Simulation summary

RuSi [Pm-3m], vacancy-mediated migration of Nb, occupying the Ru lattice site, associated with a missing Ru atom
functional: RPBE on r2SCAN geometries
remark: the same calculation in r2SCAN missed its lab check; may not be converged with the cell's size; an upper bound
activation energy of diffusion at a fixed vacancy concentration: 3.08 eV